DFT results

Task: estimate the r2SCAN+SOC result for an orthorhombic PtSbSe(010) slab (Pmn2₁) (10.3-Å-thick slab) (remark: doubtful: it includes the strain energy of another functional's geometry).
Answer: surface energy per unit area 1.29 J m-2

Q: What does GGA-PBEsol give for Na2CN2 (C2/m)?
A: The Voigt–Reuss–Hill shear modulus is 21.43 GPa, the E_Hill is 55.27 GPa, the VRH Poisson's ratio is 0.290, the longitudinal sound velocity v_l (polycrystalline) is 5.707 km/s, the shear sound speed (polycrystalline) is 3.105 km/s and the elastic-constant Debye temperature T_D is 440.2 K.